DFT results

1. Cl₆K₂Pu (C2/m): PBEsol+U+D4 (remark: doubtful) mean electron mass 3.96 electron masses
2. ordered ZnSiP₁.₅Sb₀.₅ (C2): HSEsol mean electron mass 0.29 electron masses